Computed values

Sn(SO$_{3}$)$_{2}$ (space group P2$_{1}$/c) by hybrid DFT (HSE06) => theoretical band gap E$_{g}$ 4.38 eV
NaCu(CO$_{3}$)$_{2}$ (space group R$\bar{3}$) by DFT (r2SCAN) => mean atomic volume 10.1 A^3/atom
AuRhS2 (space group R-3m) by DFT (r2SCAN) => EFG V$_{zz}$ (Rh) 5.75 ×10²¹ V/m², electric field gradient asymmetry η at the rhodium nucleus 0.00, EFG V$_{zz}$ (S) 3.26 ×10²¹ V/m², electric field gradient asymmetry η at the sulfur nucleus 0.00, magnitude of C$_{Q}$(S) 5.46 MHz, highest ν$_{NQR}$(S) 2.73 MHz
Cs2BaMnBr6 (space group Fm-3m) by r²SCAN+U+rVV10 => net spin moment 0.00 μ_B/atom